First-principles data

| crystal | symmetry | theory | calculated energy gap [eV] |
|---|---|---|---|
| Mg2SnGeO6 | C2/m | r²SCAN+D3(BJ)-ATM | 3.18 |
| Ni2PdCuGe2 | P4mm, #99 | DFT-PBEsol | 0.00 |